Calculated properties

Compound & Space group & System & Method & Remark & Result \\
\hline
Ti2ZnN & P63/mmc & Zn migration by the interstitial mechanism, path: the easiest & r2SCAN on a learned potential's paths & - & activation energy for migration 0.10 eV \\
germanium & - & Sn hopping between interstitial positions, diamond-cubic, charge state 0 & RPA+ on HSE06's orbitals & The lowest form's or the saddle's largest moves, in the smaller cell and then in HSE06, add up to over 0.8 Å, so HSE06's value is less sure; The program warned of gap_may_close & three-dimensional diffusion barrier 0.96 eV \\
titanium dioxide & - & O vacancy hopping, rutile, charge state +2 & RPA+ on r2SCAN's orbitals & In 72 sites r2SCAN's value is 1.66 eV, so it may not be converged with the cell's size; not checked against measurements & hopping barrier ΔE_mig (single hop, 3rd shortest distance, d = 2.95 Å) 1.89 eV \\
Al2O3 & C2/m & Sn migration by the interstitial mechanism, θ-phase, charge 0 & DFT-r2SCAN & - & E_mig along [0 1 0] 0.49 eV; upper limit of the migration energy within the (1 0 -1) plane 3.16 eV; upper limit of the migration energy for three-dimensional diffusion 3.27 eV \\
manganese metagermanate ilmenite & - & O vacancy hopping, ion charge: -2, path: the easiest & r2SCAN+U on a learned potential's paths & - & activation energy for migration 0.75 eV \\
tin dioxide & No. 136 & As hopping between interstitial positions, rutile, charge state +5 & DFT-r2SCAN & - & E_mig along [0 0 1] 0.94 eV; upper limit of the migration energy for three-dimensional diffusion 1.83 eV \\
indium phosphide & No. 216 & Se–vacancy pair moving on the P sublattice, zinc-blende, charge state +2 & DFT-HSE06 & The guest and the vacancy have formal charges of one sign, so they may repel, and be kept together only by the definition & three-dimensional migration energy 2.43 eV; max. ETS over solute jumps 2.07 eV \\
aluminum nitride & - & S hopping between interstitial positions, wurtzite, charge state -2 & RPA+ on HSE06's orbitals & r2SCAN's barrier changed by +0.35 eV from the smaller supercell to the larger, so it may not be converged in the cell's size; r2SCAN's value in the smaller cell, where this and the later corrections are taken, differs from the larger cell's by 0.38 eV; this method missed its lab check & Em in the (0 0 1) plane 1.18 eV \\
cuprous oxide & No. 224 & Co hopping between interstitial positions, cuprite, charge state +1, unpaired electrons: 2 & DFT-HSE06 & The search reached its limit of time before it had tried every likely hop, so a lower path is likelier than usual & three-dimensional migration energy 0.67 eV \\
zirconium silicate & No. 141 & Au hopping between interstitial positions, zircon-type, charge state +1 & DFT-r2SCAN & - & E_mig along [0 0 1] 0.18 eV; upper limit of the migration energy for three-dimensional diffusion 2.65 eV \\
gallium nitride & - & Sn hopping between interstitial positions, wurtzite, charge state +4 & DFT-r2SCAN & In r2SCAN a form with the displaced host atom further from the guest, or the host further rearranged, lies up to 0.5 eV below the lowest compact form; this method missed its lab check & Em in the (0 0 1) plane 2.00 eV \\
scandium oxide & - & Li hopping between interstitial positions, bixbyite, charge state +1 & DFT-HSE06 & this method missed its lab check & three-dimensional diffusion barrier 0.54 eV \\
germanium dioxide & No. 152 & Al hopping between interstitial positions, α-quartz, charge state +1 & DFT-r2SCAN & - & three-dimensional migration energy 2.60 eV \\
hafnium oxide & No. 14 & La–vacancy pair moving on the Hf sublattice, monoclinic, charge state -5 & DFT-HSE06 & - & E_mig along [0 0 1] 3.00 eV; max. ETS over solute jumps 2.72 eV \\
ordered Hf0.5Zr0.5O2 & No. 7 & Cr hopping between interstitial positions, ordered ferroelectric, charge state 0, unpaired electrons: 2 & DFT-HSE06 & If the spin changes on the way, to 4 unpaired electrons, the barrier in r2SCAN could be as low as 1.94 eV; If the spin changes on the way, to 4 unpaired electrons, the barrier in HSE06 could be as low as 1.79 eV & E_mig along [1 0 0] 2.25 eV \\
silicon nitride & No. 176 & vanadium hopping between interstitial positions, β-phase, charge state +2, unpaired electrons: 3 & DFT-r2SCAN & - & E_mig along [0 0 1] 0.98 eV \\
ordered In0.5Ga0.5As & No. 115 & O hopping between interstitial positions, ordered zinc-blende, charge state 0 & DFT-HSE06 & - & Em in the (0 0 1) plane 1.66 eV \\
ZnS & F-43m & Co migration by the interstitial mechanism, zinc-blende, charge +2, unpaired electrons: 3 & DFT-HSE06 & - & three-dimensional migration energy 0.73 eV \\
cadmium telluride & No. 216 & Pd hopping between interstitial positions, zinc-blende, charge state 0 & DFT-HSE06 & - & three-dimensional migration energy 0.34 eV \\
triclinic copper tungstate & No. 2 & Cu vacancy hopping, ion charge: 2, path: the easiest & r2SCAN on a learned potential's paths & - & activation energy for migration 1.43 eV \\
WC-type tungsten mononitride & - & N vacancy hopping, path: the easiest & r2SCAN on a learned potential's paths & - & activation energy for migration 1.51 eV \\
cubic BaZrO3 & Pm-3m & Ba migration by the vacancy mechanism, charge: 2, path: the easiest & HSE06 on a learned potential's paths & - & activation energy for migration 3.99 eV \\
tantalum pentoxide & No. 12 & O vacancy hopping, ion charge: -2, path: the easiest & HSE06 on a learned potential's paths & - & activation energy for migration 1.23 eV \\
iron aluminum silicide (Fe2Al3Si) & No. 227 & Al hopping between interstitial positions, path: the easiest & r2SCAN on a learned potential's paths & - & activation energy for migration 1.60 eV \\
yttrium oxide & - & N–vacancy pair moving on the O sublattice, bixbyite, charge state +1 & RPA+ on HSE06's orbitals & this method missed its lab check & three-dimensional diffusion barrier 1.58 eV \\
SiC & F-43m & B migration by the interstitial mechanism, 3C, charge +1 & DFT-HSE06 & The lowest form's or the saddle's largest moves, in the smaller cell and then in HSE06, add up to over 0.8 Å, so HSE06's value is less sure & three-dimensional migration energy 1.12 eV \\
YAG & - & Ni hopping between interstitial positions, garnet, charge state +2, unpaired electrons: 2 & DFT-r2SCAN & this method missed its lab check & three-dimensional diffusion barrier 0.80 eV \\
magnesium oxide & No. 225 & Ni hopping between interstitial positions, rock-salt, charge state 0 & DFT-HSE06 & - & three-dimensional migration energy 0.58 eV \\
InGaZnO4 & P2/m & N migration by the interstitial mechanism, ordered crystalline, charge +3 & DFT-HSE06 & - & E_mig along [0 1 0] 1.10 eV \\
gallium phosphide & No. 216 & Si hopping between interstitial positions, zinc-blende, charge state +2 & DFT-HSE06 & - & three-dimensional migration energy 1.03 eV \\
ruthenium iridium oxide (Ru3IrO8) & No. 71 & O vacancy hopping, path: the easiest & r2SCAN on a learned potential's paths & - & activation energy for migration 2.03 eV \\
SiO2 & P3221 & Hf migration by the interstitial mechanism, α-quartz, charge +2 & DFT-r2SCAN & The lowest form's or the saddle's largest moves, in the smaller cell and then in HSE06, add up to over 0.8 Å, so HSE06's value is less sure; At the highest saddle the closed shell isn't the lowest electronic state & E_mig along [0 0 1] 1.51 eV; upper limit of the migration energy for three-dimensional diffusion 2.45 eV \\